Computed values

## AuPdCa2 (#65)
HSEsol results
calculated band gap Eg: 0.00 eV

## PdSc3Ge3 (#12)
HISS results
calculated band gap Eg: 0.00 eV

## AlIn6Mg5 (#71), (001) slab, 13.6 Å thick film
HSE06 results
calculated band gap Eg: 0.00 eV

## K3Cl2I (#164), (11-20) slab, 6.9 Å thick film
N12-SX results
calculated band gap Eg: 4.27 eV